Calculated properties

TaNbMnB4 (tantalum niobium manganese boride) (space group Imm2) by DFT-r2SCAN => DOS at the Fermi level (SOC included) 0.25 per eV per atom, spin-orbit-corrected cohesive energy E_coh 6.68 eV per atom
LaRhAu intermetallic (space group P2_1/c) by DFT-r2SCAN => DOS at the Fermi level (SOC included) 0.41 per eV per atom
Ag7Au2 (space group P-31m) by DFT-r2SCAN => DOS at the Fermi level (SOC included) 0.26 per eV per atom
Yb2Ti2O5Se2 (space group C2/m) by DFT-r2SCAN => DOS at the Fermi level (SOC included) 0.86 per eV per atom
SrAu2Bi intermetallic (space group Fm-3m) by r2SCAN+rVV10 => DOS at the Fermi level (SOC included) 0.57 per eV per atom
Ti2Co3Ir3 intermetallic (space group Pmmm) by DFT-r2SCAN => DOS at the Fermi level (SOC included) 0.63 per eV per atom, spin-orbit-corrected cohesive energy E_coh 5.78 eV per atom
Y5RhTe4 (yttrium rhodium telluride) (space group I4/mmm) by r2SCAN+rVV10 => DOS at the Fermi level (SOC included) 0.47 per eV per atom
Sr6CaSn3N2 (strontium calcium tin nitride) (space group Cmmm) by DFT-r2SCAN => DOS at the Fermi level (SOC included) 0.11 per eV per atom
Ti2Pd2Sn intermetallic (space group R-3m) by DFT-r2SCAN => DOS at the Fermi level (SOC included) 0.47 per eV per atom
Tl3Mn2I8 (thallium manganese iodide) (space group C2/m) by r2SCAN+U+rVV10 => DOS at the Fermi level (SOC included) 0.33 per eV per atom
Pd6AuZn intermetallic (space group P4/mmm) by DFT-r2SCAN => DOS at the Fermi level (SOC included) 1.02 per eV per atom
CaAu4Ga4 intermetallic (space group P4_2/nmc) by DFT-r2SCAN => DOS at the Fermi level (SOC included) 0.35 per eV per atom
RhPt9Cu2 intermetallic (space group P4/mmm) by DFT-r2SCAN => DOS at the Fermi level (SOC included) 0.94 per eV per atom, spin-orbit-corrected cohesive energy E_coh 5.03 eV per atom
Ca2ScIr7P3 (space group Cm) by DFT-r2SCAN => DOS at the Fermi level (SOC included) 0.55 per eV per atom, spin-orbit-corrected cohesive energy E_coh 5.71 eV per atom
Co5IrTe12 (cobalt iridium telluride) (space group C2/m) by r2SCAN+rVV10 => DOS at the Fermi level (SOC included) 0.46 per eV per atom
ZrZnSb2 (zirconium zinc antimonide) (space group Amm2) by DFT-r2SCAN => DOS at the Fermi level (SOC included) 0.52 per eV per atom
EuIrGe3 (europium iridium germanide) (space group I4mm) by DFT-r2SCAN => DOS at the Fermi level (SOC included) 0.58 per eV per atom
BaPtZn2Sn (space group I4mm) by DFT-r2SCAN => DOS at the Fermi level (SOC included) 0.42 per eV per atom
YAu4Sn (space group P6/mmm) by DFT-r2SCAN => DOS at the Fermi level (SOC included) 0.41 per eV per atom
NbRhIrZn intermetallic (space group F-43m) by DFT-r2SCAN => DOS at the Fermi level (SOC included) 0.65 per eV per atom, spin-orbit-corrected cohesive energy E_coh 5.38 eV per atom
Pt5Be4Zn intermetallic (space group P4/mmm) by DFT-r2SCAN => DOS at the Fermi level (SOC included) 0.15 per eV per atom, spin-orbit-corrected cohesive energy E_coh 4.97 eV per atom
ZrPt intermetallic (space group Pnma) by DFT-r2SCAN => DOS at the Fermi level (SOC included) 0.59 per eV per atom, spin-orbit-corrected cohesive energy E_coh 6.55 eV per atom
Sc2IrPd intermetallic (space group Fm-3m) by DFT-r2SCAN => DOS at the Fermi level (SOC included) 0.51 per eV per atom
BiAlS2 (bismuth aluminum sulfide) (space group P2/c) by DFT-r2SCAN => DOS at the Fermi level (SOC included) 0.12 per eV per atom